DFT results

At the PW91 level, a sheet of GeSb2Te4 (remark: without LO-TO splitting) shows a highest phonon wavenumber at q = 0 (without LO–TO splitting) of 166 1/cm. At the LDA level, the strontium cadmium arsenide SrCd2As2 (space group P-3m1) (remark: without LO-TO splitting) shows a highest phonon wavenumber at q = 0 (without LO–TO splitting) of 183 1/cm.